DFT results

amorphous HfO₂ surface of 6.7 OH/nm² carrying the O-WF₅* product of the WF₆ step O-H* + WF₆ → O-WF₅* + HF, H2 adsorbed, 1.19 nm² periodic slab model
functional: rev-vdW-DF2//r²SCAN+rVV10
remark: not checked against measurements; one patch of a glass that a learned potential made; the precursor's own reaction is doubtful
molecular ΔE_ads (negative for binding): -0.10 eV

Mo(110) with a (2×1) overlayer of 0.5 ML O in threefold hollow sites, MoCl5 adsorbed on a full inhibitor layer of butanethiol (bound by BuSH → C4H9S* + ½ H2; 5.0 per nm²), less one molecule per cell,, 1.82 nm² periodic slab model
functional: optB88-vdW//r²SCAN+rVV10
remark: not checked against measurements; the adsorbed precursor is ionized, so this holds only at about one per cell; the reference layer relaxed to a lower form
molecular ΔE_ads (negative for binding): -1.54 eV